DFT results

(001)-oriented orthorhombic perovskite LaGaO3 surface, 8.3-Å-thick slab by PBE+D3 (remark: doubtful: it includes the strain energy of another functional's geometry) → surface energy γ 1.37 J/m²